Calculated properties

Compound  Symmetry  Case  Theory  Remark  Smallest-magnitude principal value of the ⁴⁵Sc hyperfine tensor [MHz]  Intermediate-magnitude principal value of the ⁴⁵Sc hyperfine tensor [MHz]  ⁴⁵Sc A-tensor principal component of largest magnitude [MHz]  Core-polarisation contribution to A$_{iso}$(⁴⁵Sc) [MHz]
4H-SiC  P63mc  Sc on Si's site next to interstitial F, 4H polytype, charge +1, spin 1/2, on the quasi-cubic site of Si, about Cs symmetry, nucleus: Sc with 1 F at 1.88 Å, 4 C at 2.06 to 2.20 Å and 3 Si at 2.60 Å, part of the defect, 2.17 Å from the atom with the most spin  HSE06  transition-metal guests' couplings missed their lab check  -3.63  5.32  85.0  -14.0
wurtzite AlN  -  scandium substituting for aluminum paired with interstitial nitrogen, charge 0, spin 1/2, about Cs symmetry, nucleus: Sc with 6 N at 2.03 to 2.78 Å, part of the defect, 2.08 Å from the atom with the most spin  HSE06  transition-metal guests' couplings missed their lab check  -11.0  -13.7  -13.8  1.85